Calculated properties

With HSE06, we obtain for a N(O) center in Sr₂GeO₄ in No. 14 (Wyck. 4e, frac. coords [0.28, 0.52, 0.06]) a transition level above valence band (+3/+2) of 0.46 eV, a transition level below conduction band (+3/+2) of 5.06 eV, a transition level above valence band (+2/+1) of 1.11 eV, a transition level below conduction band (+2/+1) of 4.41 eV, a transition level above valence band (+1/0) of 2.33 eV and a transition level below conduction band (+1/0) of 3.19 eV.